Relaxed structures from a DFT study of an O vacancy near the interface of amorphous SiO2 on β-Ga2O3(010)

They can include metastable forms and reference structures, such as a clean host or a free molecule. Learned potentials proposed many of the starting structures, and made any amorphous part.

A periodic cell (Ga128O351Si80, charge +1, net moment 1 μB), relaxed in HSE06:
559
Lattice="9.5114 11.2917 0 -14.9839 11.2917 0 0 0 24.9266" pbc="T T T"
O -1.529 14.399 0.139
O 1.244 3.118 0.178
O -6.256 16.425 0.32
O -3.51 5.139 0.36
O -5.056 14.027 0.435
Ga -5.198 18.024 0.415
O -2.317 2.741 0.49
Ga -5.529 5.108 0.521
Ga -2.451 6.717 0.468
O -4.621 10.498 0.53
Ga -8.257 16.431 0.518
Ga 0.225 4.543 0.627
O 7.655 10.522 0.561
Ga -2.536 15.832 0.584
Ga -10.876 12.171 0.669
Ga 1.372 12.213 0.681
O -9.721 15.487 0.747
O -7.657 7.033 0.773
O 4.599 7.043 0.801
O -3.829 8.066 0.777
O -8.237 9.608 0.809
O 3.967 9.609 0.809
O -8.869 12.623 0.811
O 3.376 12.646 0.826
O 2.519 15.466 0.783
O -6.571 19.37 0.761
O 1.131 6.105 0.904
O -1.62 17.383 0.893
O -2.319 20.05 0.922
O 0.574 8.793 0.989
Ga -6.657 10.386 0.984
Ga 5.551 10.376 0.985
Ga -14.416 11.233 1.029
Ga -2.153 11.22 1.008
O -12.769 11.949 1.028
O -0.52 11.964 1.026
Ga 2.888 6.412 1.231
Ga 0.138 17.705 1.209
O -1.493 6.813 2.049
O -4.263 18.087 2.015
O -0.711 4.131 2.213
Ga 0.417 7.454 2.214
Ga -9.319 9.545 2.23
Ga 2.885 9.541 2.232
O -2.231 9.795 2.196
O -3.466 15.415 2.181
Ga -2.347 18.746 2.18
O -4.984 21.089 2.195
O 0.005 1.19 2.335
O -5.334 5.903 2.275
O -2.732 12.467 2.319
Ga -10.521 15.114 2.262
Ga 1.716 15.127 2.304
O -8.06 17.195 2.281
Ga -2.494 3.409 2.415
Ga -6.596 7.219 2.386
Ga 5.661 7.217 2.412
O -5.9 8.933 2.367
O 6.331 8.94 2.359
O -10.463 10.934 2.354
O 1.785 10.963 2.368
Ga -7.895 12.824 2.394
Ga 4.35 12.835 2.408
O -11.196 13.409 2.357
O 1.038 13.423 2.378
O -7.149 14.51 2.377
O 5.101 14.519 2.402
Ga -5.239 14.686 2.389
O 3.175 5.132 2.509
O -9.839 7.728 2.48
O 2.438 7.708 2.526
Ga -3.969 9.069 2.487
O -6.622 11.486 2.505
O 5.611 11.487 2.501
Ga -13.089 13.062 2.477
Ga -0.854 13.062 2.477
O 0.424 16.437 2.5
Ga -6.721 20.372 2.479
Ga -5.013 4.585 3.743
O -2.999 4.827 3.742
Ga -2.346 6.565 3.702
Ga -1.081 9.934 3.712
Ga -2.472 15.588 3.749
Ga -7.746 15.863 3.745
O -5.75 16.105 3.735
Ga -5.116 17.85 3.672
Ga -3.829 21.219 3.7
Ga -1.016 0.883 3.798
O -2.225 2.257 3.847
Ga 0.294 4.295 3.77
O 0.038 8.499 3.787
O -8.277 9.633 3.841
O 3.956 9.64 3.839
Ga -3.749 12.174 3.788
O -4.96 13.545 3.831
O -1.872 17.335 3.845
O -6.39 19.169 3.841
O -2.728 19.773 3.765
O 1.545 2.962 3.866
O 0.886 6.047 3.863
O -7.535 6.941 3.913
O 4.733 6.928 3.94
O -3.619 7.884 3.858
Ga -6.456 10.213 3.935
Ga 5.775 10.216 3.93
O -4.417 10.429 3.876
O 7.815 10.433 3.872
O -12.709 11.676 3.891
O -0.462 11.69 3.902
Ga -10.681 11.953 3.88
Ga 1.566 11.973 3.893
O -8.866 12.586 3.92
O 3.378 12.608 3.931
O -1.217 14.259 3.856
O -9.564 15.273 3.851
O 2.676 15.287 3.887
Ga 2.88 6.323 4.016
Ga 0.123 17.612 3.999
O -0.682 4.035 5.306
O -5.24 5.704 5.33
O -1.432 6.719 5.298
Ga 0.39 7.35 5.35
O -2.041 9.702 5.309
O -3.449 15.328 5.292
O -4.213 18.001 5.279
Ga -2.384 18.625 5.326
O -4.805 20.978 5.286
O -0.052 1.073 5.357
Ga -2.519 3.439 5.357
Ga -6.481 7.047 5.419
Ga 5.784 7.039 5.448
O -9.906 7.614 5.405
O 2.367 7.622 5.426
O -5.885 8.826 5.382
O 6.344 8.828 5.378
Ga -3.879 9.086 5.384
Ga -9.263 9.371 5.357
Ga 2.986 9.387 5.363
O -10.508 10.715 5.394
O 1.741 10.733 5.406
O -2.787 12.37 5.353
Ga -7.86 12.718 5.441
Ga 4.401 12.74 5.436
Ga -13.199 12.972 5.362
Ga -0.957 12.993 5.35
O -11.219 13.249 5.365
O 1.025 13.268 5.39
O -7.229 14.46 5.352
O 5.025 14.482 5.361
Ga -5.274 14.713 5.355
Ga -10.594 15.014 5.359
Ga 1.664 15.031 5.414
O 0.417 16.388 5.443
O -7.978 16.971 5.356
Ga -6.638 20.371 5.373
O 3.173 5.103 5.464
O -6.642 11.346 5.458
O 5.598 11.352 5.451
O -2.286 2.176 6.821
Ga 0.362 4.216 6.813
Ga -5.019 4.488 6.833
O -3.023 4.722 6.795
Ga -2.433 6.482 6.825
O -3.636 7.873 6.844
O -5.017 13.478 6.825
O -1.208 14.148 6.84
Ga -2.431 15.51 6.806
O -5.784 16.003 6.827
Ga -5.212 17.774 6.812
O -6.428 19.151 6.837
Ga -3.813 21.129 6.834
Ga -1.055 0.832 6.867
O 1.556 2.834 6.854
O 0.942 5.974 6.912
O -7.482 6.843 6.942
O 0.142 8.461 6.914
O -8.276 9.527 6.914
O 3.961 9.548 6.926
Ga -1.045 9.85 6.857
Ga -6.428 10.106 6.908
Ga 5.809 10.113 6.9
O -4.404 10.376 6.892
O 7.83 10.372 6.88
O -12.713 11.603 6.882
O -0.438 11.629 6.909
Ga -10.735 11.859 6.92
Ga 1.533 11.891 6.924
Ga -3.787 12.135 6.868
O -8.907 12.446 6.933
O 3.349 12.479 6.923
O -9.608 15.156 6.912
Ga -7.767 15.738 6.855
O -1.848 17.261 6.889
O -2.641 19.731 6.888
Ga 2.935 6.258 6.998
O 4.794 6.849 6.982
O 2.649 15.187 6.968
Ga 0.165 17.535 6.962
Ga -2.474 3.317 8.297
O -0.674 3.973 8.284
Ga -3.887 9.057 8.338
Ga -13.232 12.899 8.331
Ga -0.957 12.945 8.293
O -7.266 14.332 8.333
Ga -5.27 14.603 8.328
O -3.432 15.227 8.315
Ga -6.652 20.359 8.335
O -0.062 0.966 8.403
O -5.187 5.65 8.364
O -1.452 6.63 8.388
Ga 0.405 7.212 8.435
O -9.91 7.554 8.408
O 2.373 7.563 8.448
O -5.894 8.778 8.414
O 6.33 8.81 8.414
Ga -9.281 9.305 8.445
O -2.039 9.612 8.399
O -6.674 11.294 8.436
O 5.585 11.326 8.413
O -2.762 12.256 8.395
O -11.249 13.182 8.418
O 5.019 14.339 8.359
O -7.996 16.88 8.445
O -4.256 17.905 8.389
Ga -2.402 18.506 8.415
O -4.812 20.888 8.37
O 3.232 5.056 8.497
Ga -6.446 6.977 8.476
Ga 5.814 7.002 8.524
Ga 2.958 9.329 8.464
O -10.527 10.653 8.472
O 1.755 10.728 8.503
Ga -7.952 12.614 8.486
Ga 4.312 12.638 8.465
O 1.028 13.257 8.475
Ga -10.574 14.942 8.478
O 0.417 16.339 8.454
Ga 1.714 15.041 8.595
O -2.988 4.621 9.597
O -5.719 15.854 9.739
O 1.393 2.778 9.787
Ga -4.902 4.342 9.842
O -3.677 7.782 9.786
O -1.294 14.027 9.805
Ga -2.452 15.44 9.829
O -6.498 19.081 9.77
Ga 0.191 4.172 9.91
Ga -2.505 6.384 9.867
Ga -6.442 10.079 9.855
Ga 5.791 10.136 9.851
O -4.43 10.333 9.886
O 7.809 10.384 9.902
O -12.743 11.458 9.931
Ga -3.727 12.025 9.945
O -4.9 13.383 9.855
Ga -7.699 15.627 9.895
O -1.848 17.161 9.91
Ga 0.136 17.551 9.944
Ga -5.302 17.664 9.883
Ga -3.824 20.987 9.922
Ga -0.982 0.787 9.991
O -2.027 2.264 9.97
O 0.976 5.859 9.96
Ga 2.959 6.174 10.043
O -7.483 6.851 9.967
O 4.798 6.938 10.036
O -0.067 8.172 10.039
O -8.282 9.548 9.974
O 3.93 9.61 9.998
Ga -1.053 9.683 9.953
O -0.45 11.455 9.977
Ga -10.827 11.846 9.971
Ga 1.487 11.982 9.972
O -8.964 12.349 10.023
O 3.318 12.52 10.019
O -9.508 15.011 10.002
O -2.824 19.486 10.009
O 2.789 15.346 10.081
Ga -2.418 3.637 11.245
O -7.122 14.391 11.211
Ga -6.984 5.729 11.345
O -5.074 5.707 11.343
O -9.865 7.526 11.302
Ga -4.097 8.766 11.296
Ga -0.962 12.904 11.254
Ga -13.217 13.135 11.338
O -11.388 13.137 11.294
Ga -5.25 14.523 11.302
O 0.741 16.316 11.323
Ga -6.85 20.092 11.289
O 2.433 7.474 11.399
O -2.333 9.579 11.392
O 5.483 11.47 11.441
O 0.877 13.127 11.42
O 5.279 14.462 11.36
O -3.37 15.097 11.418
O -5.069 20.876 11.386
O 3.773 5.054 11.47
O -5.915 9.161 11.547
O 6.281 9.16 11.512
Ga -7.974 12.836 11.514
Ga 4.326 12.917 11.53
O -7.906 16.997 11.492
O 0.101 0.832 11.593
Ga 0.612 7.097 11.635
Ga -9.175 9.169 11.568
Ga 3.047 9.185 11.597
O -6.845 11.412 11.556
O -2.671 12.104 11.594
Ga -10.493 14.678 11.608
Ga -2.145 18.428 11.627
O -2.489 5.751 11.673
Ga 5.272 6.256 11.67
O -5.228 17.378 11.693
O 1.576 10.308 11.828
O -10.619 10.365 11.789
Ga 0.734 14.773 12.186
Si -3.911 6.135 12.449
O 1.426 3.162 12.543
Si 5.556 10.236 12.541
Si -2.265 10.763 12.5
O -1.075 14.429 12.529
Si -6.631 17.535 12.498
Si -4.947 22.076 12.474
Si -6.696 10.155 12.613
O 0.256 5.579 12.669
O -3.956 7.69 12.745
O -0.054 8.415 12.723
O -9.228 13.46 12.719
O -2.135 16.952 12.747
O -2.774 19.77 12.693
O -1.339 3.272 12.828
Si -2.416 15.401 12.764
O -6.879 19.079 12.801
O -12.925 11.046 12.884
O -0.725 11.015 12.893
O -5.202 13.699 12.928
O -8.108 9.536 12.981
O 4.142 9.668 12.956
Si -11.693 9.924 12.969
Si 0.509 9.876 12.999
O 3.24 12.869 12.953
Si 0.272 4.075 13.124
O -7.164 6.265 13.102
O 4.93 6.753 13.353
O -3.269 10.453 13.68
O 6.453 10.785 13.742
O 1.919 15.043 13.7
O -5.93 21.752 13.682
O -3.941 5.262 13.788
O -10.156 15.426 13.767
O -6.566 16.63 13.821
O -5.855 10.639 13.873
O -3.077 14.732 14.067
Si 3.006 13.801 14.199
Si -9.236 14.14 14.204
Si -4.451 13.905 14.322
Si 1.844 16.68 14.312
Si 4.541 5.643 14.433
Si -1.374 2.834 14.489
O 1.007 9.941 14.53
O -11.136 9.952 14.483
Si 7.804 10.973 14.583
O 0.008 3.654 14.706
Si -4.485 10.9 14.677
O -7.783 14.516 14.71
O 4.371 14.45 14.696
O -1.393 1.26 14.793
O 0.305 16.798 14.811
O 2.985 5.588 14.897
Si -4.008 4.246 15.021
O -4.229 12.449 15.021
Si -6.649 15.617 15.068
O -2.623 3.471 15.214
O -9.949 13.241 15.316
O -5.296 14.819 15.347
O 2.278 13.075 15.413
O -6.655 5.442 15.537
O -9.396 17.04 15.642
O -1.408 18.759 15.587
O 1.225 7.487 15.678
Si -10.967 9.086 15.837
Si 1.203 9.109 15.896
O 7.624 10.1 15.908
O -4.548 9.948 15.96
Si -0.374 17.594 16.07
Si 2.275 6.333 16.157
O -4.29 4.979 16.414
O -5.158 7.416 16.412
O 5.133 9.161 16.434
O -7.012 16.397 16.42
O -9.561 9.53 16.49
O 2.625 9.562 16.506
O -7.046 9.222 16.59
Si -5.592 5.9 16.666
O -8.621 7.082 16.733
O -7.766 18.87 16.654
O 3.523 7.11 16.835
Si -5.479 8.937 16.809
Si 6.699 9.095 16.791
Si -8.272 17.345 16.751
O -12.095 9.462 16.928
Si -10.335 13.395 16.88
O 0.099 9.513 17.002
O -11.855 12.877 16.999
Si 1.9 13.286 16.961
O 0.389 12.75 17.091
O -1.065 16.531 17.101
O 1.603 5.253 17.177
Si -8.418 8.634 17.174
Si 3.788 8.67 17.165
O -10.215 14.948 17.341
O 1.984 14.851 17.385
O -9.379 12.536 17.865
O 2.895 12.478 17.945
O -6.148 5.611 18.155
O -8.829 16.961 18.225
O 0.85 1.918 18.307
O 6.723 9.536 18.32
O -1.91 13.172 18.329
O -1.679 2.156 18.393
O -5.243 9.083 18.378
Si -12.605 12.729 18.421
O -4.442 13.399 18.381
Si -12.27 9.687 18.526
O -3.434 10.952 18.479
Si -0.392 12.682 18.501
O -6.987 13.278 18.506
O 5.286 13.3 18.525
Si -0.036 9.689 18.608
O 8.857 11.007 18.553
Si -1.619 16.735 18.636
Si 1.104 5.482 18.721
Si 2.546 15.624 18.714
Si -9.677 15.675 18.709
O -3.224 16.611 18.723
O -0.504 5.409 18.826
O -8.553 8.618 18.788
O 3.712 8.704 18.787
O -12.647 11.202 18.875
Si -3.232 12.496 18.928
O -1.145 18.24 18.932
Si -0.457 1.269 18.961
O 1.625 6.974 19.002
O -1.182 8.658 19.049
O -0.471 11.175 19.019
O -3.952 20.001 18.96
Si -8.468 13.046 19.113
Si -2.948 2.682 19.242
Si 3.817 13.038 19.156
Si -5.705 13.939 19.222
O -5.562 15.54 19.333
O -2.824 4.283 19.372
O -10.944 9.422 19.41
O 1.325 9.456 19.443
Si -4.386 9.978 19.375
Si 7.815 10.046 19.357
O -11.828 13.648 19.488
O 0.397 13.626 19.533
Si -9.905 8.201 19.59
Si 2.382 8.249 19.612
O 3.375 14.543 19.58
O -8.884 14.551 19.559
O -10.864 16.114 19.703
O 1.384 16.095 19.718
O -1.098 15.733 19.804
Si -4.386 16.521 19.847
O 1.635 4.449 19.858
Si -1.684 5.289 19.923
O -6.41 20.08 19.973
O -5.09 17.931 20.066
Si -4.927 19.511 20.129
O -2.435 6.682 20.153
Si 3.035 3.759 20.299
Si -2.121 8.243 20.274
O -3.525 8.997 20.29
O -8.586 12.021 20.347
Si 0.28 15.048 20.308
O -5.332 10.841 20.351
O 3.721 12.031 20.402
O 7.052 10.843 20.52
O -0.522 1.281 20.592
O -3.309 12.457 20.562
O -5.71 13.397 20.747
O 6.561 13.415 20.756
O -9.605 7.812 21.11
O 2.703 7.871 21.129
Si -4.801 12.137 21.194
Si 7.52 12.213 21.255
O -3.717 16.128 21.285
O -1.003 4.901 21.355
O -4.335 20.006 21.543
O -1.405 8.647 21.661
Si -9.241 11.671 21.795
Si 3.025 11.707 21.835
O -10.755 12.212 21.823
O 1.511 12.251 21.833
O -11.713 14.691 21.856
O 0.497 14.715 21.873
O -9.036 10.101 22.107
O 3.237 10.145 22.171
Si -9.387 8.579 22.51
Si 2.874 8.621 22.54
O -4.894 11.876 22.733
Si -1.136 4.249 22.808
O 7.396 12.022 22.796
Si -11.532 13.3 22.763
Si 0.702 13.32 22.772
Si -3.88 15.52 22.755
O -0.198 2.946 22.89
O -8.428 12.477 22.935
O -2.991 14.18 22.864
O -5.459 15.137 22.939
O -2.707 3.832 22.978
O 3.821 12.539 22.963
O -13.062 12.771 22.984
O -0.823 12.761 22.967
Si -4.672 20.043 23.103
O -8.152 7.756 23.215
Si -1.87 8.735 23.188
O 4.089 7.781 23.256
O -10.715 8.421 23.418
O 1.528 8.464 23.422
O -3.413 9.316 23.372
O -6.199 20.647 23.353
O -4.71 18.581 23.735
O -1.907 7.276 23.814
O -3.596 20.989 23.839
Si 0.791 2.139 23.884
Si -1.972 13.409 23.856
O -5.883 6.257 24.035
O -0.858 9.708 23.985
O -3.599 16.334 24.132
O -8.601 17.612 24.054
O -0.888 5.026 24.212
Si -6.951 7.428 24.212
Si 5.293 7.467 24.247
O -10.884 13.478 24.199
O 1.333 13.514 24.211
O -6.007 8.794 24.294
O 6.215 8.855 24.342
Si -11.572 9.418 24.421
Si -7.971 12.847 24.396
Si 4.288 12.87 24.426
O -7.491 14.419 24.365
O 4.771 14.443 24.415
Si -5.992 15.018 24.432
O -0.132 0.919 24.539
Si -3.234 3.738 24.474
Si 0.72 9.452 24.47
O -10.721 10.748 24.463
O 1.541 10.799 24.465
Ga -4.779 12.25 24.462
O -2.882 12.177 24.512
Ga 7.479 12.273 24.538
Si -4.433 9.098 24.575
Si -7.178 20.423 24.585
O -6.642 11.941 24.766
O 5.605 11.943 24.784
